Computed values

Task: estimate the PBEsol result for Nb2SiC [P4/mmm, #123] (remark: doubtful: it includes the strain energy of another functional's geometry).
Answer: energy relative to the composition-weighted average of NbC and NbSi in their Fm-3m forms 421.9 meV atom⁻¹